{"compound": "RuPt2Al3", "space_group": "P4/mmm", "method": "r²SCAN", "plasma frequency [eV]": 5.84, "root mean square (RMS) electron velocity on the Fermi surface [×10⁵ m/s]": 9.12, "ρ·λ [×10⁻¹⁶ Ω m²]": 13.5, "minimum plasma frequency [eV]": 3.94, "ħω_p (max) [eV]": 6.58, "best-axis ρλ [×10⁻¹⁶ Ω m²]": 10.5}
{"compound": "cubic CaSnB₁₂", "space_group": "Fm3̄m", "method": "r²SCAN", "energy spacing of the two uppermost valence bands [eV]": 1.25}